DFT-r2SCAN run on Ir5 Mg1 Mo4 in P4/mmm finished: bulk modulus B0 = 272 GPa
r2SCAN+rVV10 run on CsCl5 in C2/m finished: average QTAIM atomic volume of Cs = 38.6 Å^3, average QTAIM atomic volume of Cl = 28.3 Å^3
r2SCAN+U run on In1 Mo1 O6 Sn1 in P42nm finished: mean Bader charge on indium atoms = 2.03 e, mean Bader charge on tin atoms = 2.60 e, mean Bader charge on molybdenum atoms = 2.73 e, mean Bader charge on oxygen atoms = -1.23 e
DFT-r2SCAN run on Ac1 Ge2 Ir1 Ru1 in I-4m2 finished: DOS at EF with SOC = 0.44 per eV per atom
r2SCAN+rVV10 run on C14H12ClIN2O4 in P-1 finished: energy above the hull (EAH) = 316 meV per atom, crystal binding energy relative to isolated atoms = 4.90 eV per atom, crystal density = 1.95 g/cm3, ΔHf (incl. SOC) = -0.207 eV per atom
r2SCAN+U run on Ba1 Fe1 La1 O4 in Pnma finished: total magnetic moment per atom = 0.0 μB/atom
DFT-r2SCAN run on Ta2Pd3 in I4/mmm finished: bulk modulus B0 = 206 GPa
DFT-r2SCAN run on Sc4RhPt5 in C2/m finished: plasma energy = 3.26 eV, root-mean-square Fermi velocity = 4.27 ×10⁵ m/s, product of resistivity and mean free path = 21.2 ×10⁻¹⁶ Ω m², min. plasma freq. = 3.16 eV, plasma frequency along the direction where it is highest = 3.44 eV, best-axis ρλ = 19.2 ×10⁻¹⁶ Ω m²
DFT-r2SCAN run on Ga1 Hf1 Ir1 in P-62m (remark: metallic, and in good metals electrons carry most of the heat) finished: Pugh ratio (K/G) = 2.29, longitudinal wave speed cL = 4.50 km s⁻¹, transverse elastic wave velocity vt = 2.37 km s⁻¹, vm = 2.65 km s⁻¹, Debye temperature TD = 308 K, minimal lattice thermal conductivity (k_min) = 0.79 W/(m K)
r2SCAN+U run on Ca1 F6 Ni2 in P-31m finished: local magnetic moment on Ni = 1.75 Bohr magnetons, local magnetic moment on F = 0.06 Bohr magnetons
DFT-r2SCAN run on Ca1 Pt1 Y1 in Pnma finished: lightness in the CIE L*a*b* color space = 77, a* = 0.00, CIELAB b* = 17, colour coordinate C* (CIELAB) = 17
DFT-r2SCAN run on Na3Mg2SbO6 in C2/m finished: Pugh ratio (K/G) = 1.40, longitudinal wave speed cL = 7.03 km s⁻¹, transverse elastic wave velocity vt = 4.25 km s⁻¹, vm = 4.70 km s⁻¹, Debye temperature TD = 629 K, minimal lattice thermal conductivity (k_min) = 1.7 W/(m K)
r2SCAN+rVV10 run on Cs4MnS4 in P42/nmc finished: valence-band effective DOS at 300 K = 9.5e+19 cm⁻³, energy separation to the next valence band of the same spin = 0.11 eV, energy separation between the spin-up and spin-down valence-band maxima = 0.85 eV
DFT-r2SCAN run on Y6RuAg5 in Cmmm, 99Ru Mössbauer spectrum finished: δ(Ru) relative to metallic Ru = 0.05 mm/s, signed quadrupole coupling constant (QCC) of Ru = -0.13 mm/s, principal EFG component Vzz at the Ru site = -1.71 ×10²¹ V/m², ηQ(Ru) = 0.23
r2SCAN+rVV10 shifted to the HSE06 gap run on NaBr·2H2O in P21/c finished: static index of refraction (electronic only) = 1.56, ε∞ = 2.42, index of refraction n for 589 nm light = 1.57, optical anisotropy Δn in the long-wavelength limit = 0.008, optical anisotropy Δn (589 nm) = 0.010, Abbe coefficient = 44; vs lab value: refractive index 1.5128 (at 589 nm, least principal value)
r2SCAN+rVV10 shifted to the HSE06 gap run on Br1 I1 Se2 Zr1 in P-1 finished: refractive index at 7° from [001] at a wavelength of 589 nm = 2.76, n(589 nm) at 35° from the b axis = 2.83, real part of the refractive index at 589 nm with the electric field 58° off the a axis = 3.01
r2SCAN + SOC run on Cd5 Cl12 Mg1 in C2/m finished: valence-band spin splitting Δv = 0.00 meV, VB spin-splitting coefficient α = 0.00 eV Å, spin-orbit-induced spin splitting in the conduction band = 0.00 meV, linear spin-splitting coefficient of the conduction band = 0.00 eV Å
DFT-r2SCAN run on Au4 Cu1 La1 Mg2 in R-3m finished: plasma energy = 4.91 eV, root-mean-square Fermi velocity = 6.61 ×10⁵ m/s, product of resistivity and mean free path = 14.7 ×10⁻¹⁶ Ω m², min. plasma freq. = 3.60 eV, plasma frequency along the direction where it is highest = 5.45 eV, best-axis ρλ = 12.4 ×10⁻¹⁶ Ω m²
DFT-r2SCAN run on Al1 Ir2 W1 in P4/mmm finished: shear modulus of elasticity = 185 GPa, E-modulus = 460 GPa, Poisson's ratio ν = 0.25, crystal density = 17.5 g/cm3, bulk modulus of elasticity = 302 GPa, elastic anisotropy index Aᵁ = 0.22
DFT-r2SCAN run on La1 Mg4 Zn2 in P42/mnm finished: dip position in the reflection spectrum = 410 nm, reflectance at the dip = 60 %
r2SCAN+rVV10 run on GaBr2 (digallium tetrabromide) in Pnna finished: electron effective mass = 0.68 m_0
DFT-r2SCAN run on C2 Ga1 Mn4 Sn1 in P-6m2 finished: DOS at EF with SOC = 0.45 per eV per atom
DFT-HSE06 run on Ba2PaP3 in C2/m finished: calculated direct gap Eg^dir = 1.30 eV, calculated Eg^SOC = 1.15 eV, calculated direct gap Eg,dir with spin-orbit coupling included = 1.28 eV
DFT-r2SCAN run on Al3 Au1 Co1 Ni1 Zr3 in P-6 finished: DOS at EF with SOC = 0.33 per eV per atom
r2SCAN+rVV10 run on Ba1 Bi2 Zr1 in R-3m finished: reflectance at 450 nm = 40 %, reflectance at 550 nm = 37 %, reflectance at 633 nm = 36 %, reflectance at 650 nm = 37 %
DFT-r2SCAN run on K1 O6 Te2 Y1 in Pnma finished: principal EFG component Vzz at the K site = 1.36 ×10²¹ V/m², ηQ(K) = 0.32, magnitude of e²qQ/h at the K site = 1.98 MHz, highest ν_NQR(K) = 1.01 MHz, principal EFG component Vzz at the Y site = 1.36 ×10²¹ V/m², ηQ(Y) = 0.35
r2SCAN shifted to the HSE06 gap run on Bi1 Cs1 Cu1 F6 in P1 finished: energy at which direct absorption first reaches 1 per micrometre = 5.02 eV, calculated absorption onset energy minus bandgap = 0.12 eV, energy at which direct absorption first reaches 10 per micrometre = 7.67 eV, α_dir(589 nm) = 0.00 per μm, ideal PCE at 0.5 μm absorber thickness (direct transitions only) = 0.0 %
DFT-r2SCAN run on Ba2Pt3Zn5 in Ibam finished: plasma energy = 3.24 eV, root-mean-square Fermi velocity = 4.66 ×10⁵ m/s, product of resistivity and mean free path = 23.8 ×10⁻¹⁶ Ω m², min. plasma freq. = 2.88 eV, plasma frequency along the direction where it is highest = 3.48 eV, best-axis ρλ = 20.4 ×10⁻¹⁶ Ω m²
r2SCAN+rVV10 run on K3 S6 U1 Y2 in C2/m finished: valence-band effective DOS at 300 K = 6.1e+20 cm⁻³, energy separation to the next valence band of the same spin = 0.00 eV, energy separation between the spin-up and spin-down valence-band maxima = 2.61 eV
DFT-r2SCAN run on Cs2 F6 K1 Sc1 in Fm-3m finished: C11 = 76.6 GPa, C12 = 18.6 GPa, C44 = 14.3 GPa
r2SCAN+rVV10 run on C12H12N2O4 in P-1 finished: C11 = 16.7 GPa, C12 = 9.5 GPa, C13 = 15.7 GPa, C22 = 49.3 GPa, C23 = 18.7 GPa, C33 = 87.3 GPa
DFT-HSE06 run on In2 Mg1 Sn6 in C2/m finished: calculated energy gap = 0.0 eV